When monoclinic BaAs<sub>2</sub>P (C2/m) is calculated with G0W0@r2SCAN (with r2SCAN's spin-orbit coupling added), the theoretical least direct gap by G0W0 with spin-orbit coupling is 1.64 eV and the theoretical excess of the least direct gap over the band gap by G0W0 with spin-orbit coupling is 0.50 eV. We ran G0W0@r2SCAN (with r2SCAN's spin-orbit coupling added) on chalcopyrite CdGeP2 (I-42d) and found that its theoretical least direct gap by G0W0 with spin-orbit coupling is 1.65 eV and its theoretical excess of the least direct gap over the band gap by G0W0 with spin-orbit coupling is 0.00 eV. We ran G0W0@r2SCAN (with r2SCAN's spin-orbit coupling added) on monoclinic Ga<sub>2</sub>GeI<sub>8</sub> (C2/m) and found that its theoretical least direct gap by G0W0 with spin-orbit coupling is 3.32 eV and its theoretical excess of the least direct gap over the band gap by G0W0 with spin-orbit coupling is 0.19 eV. We ran G0W0@r2SCAN (with r2SCAN's spin-orbit coupling added) on monoclinic Mg<sub>2</sub>GeSiN<sub>4</sub> (Pc) and found that its theoretical least direct gap by G0W0 with spin-orbit coupling is 5.71 eV and its theoretical excess of the least direct gap over the band gap by G0W0 with spin-orbit coupling is 0.21 eV. We ran G0W0@r2SCAN (with r2SCAN's spin-orbit coupling added) on NbRuSb half-Heusler and found that its theoretical least direct gap by G0W0 with spin-orbit coupling is 1.67 eV and its theoretical excess of the least direct gap over the band gap by G0W0 with spin-orbit coupling is 1.10 eV. When CsLaCdTe3 (Cmcm) is calculated with G0W0@r2SCAN (with r2SCAN's spin-orbit coupling added), the theoretical least direct gap by G0W0 with spin-orbit coupling is 2.63 eV and the theoretical excess of the least direct gap over the band gap by G0W0 with spin-orbit coupling is 0.00 eV. When Ca2GaPN4 (Pmn21) is calculated with G0W0@r2SCAN (with r2SCAN's spin-orbit coupling added), the theoretical least direct gap by G0W0 with spin-orbit coupling is 2.94 eV and the theoretical excess of the least direct gap over the band gap by G0W0 with spin-orbit coupling is 0.02 eV. We ran G0W0@r2SCAN (with r2SCAN's spin-orbit coupling added) on monoclinic Ge<sub>4</sub>Te<sub>3</sub>Se (P2/c) and found that its theoretical least direct gap by G0W0 with spin-orbit coupling is 0.51 eV and its theoretical excess of the least direct gap over the band gap by G0W0 with spin-orbit coupling is 0.01 eV.